With PBEsol, we obtain for BePbSb2 [I-42d] (+2% biaxial (100) strain at constant perpendicular cell length) a DOS near EF (about ±0.2 eV) of 0.155 states/eV per atom, a total energy per atom referenced to zero strain of 7.098 meV atom⁻¹ and an avg. in-plane stress (+ = tension) of 1.918 GPa.
With PBEsol, we obtain for Rh2NiGe [P4/mmm] a DOS near EF (about ±0.2 eV) of 0.977 states/eV per atom, an average vF of 2.891 10⁵ m/s, an arithmetic mean of the Voigt and Reuss shear moduli of 83.68 GPa, a VRH Young's modulus of 224.9 GPa, a C11 of 353.0 GPa and a C12 of 150.7 GPa.
Calculations on HfNbSi [Ima2] with LDA yield a DOS near EF (about ±0.2 eV) of 0.594 states/eV per atom.
Calculations on SrAgPd2Ga [I-4m2] with PBEsol yield a DOS near EF (about ±0.2 eV) of 0.421 states/eV per atom, an arithmetic mean of the Voigt and Reuss shear moduli of 15.47 GPa, a VRH Young's modulus of 43.63 GPa, a C11 of 92.82 GPa, a C12 of 63.17 GPa and a C13 of 82.77 GPa.